First-principles data

Ti2CoNiSi8 (Cmmm), neutral Ni-on-Si antisite (next to 2 Co, 4 Si and 2 Ti), 24-atom cell, from the pure elements / r²SCAN / defect formation energy: 1.0 eV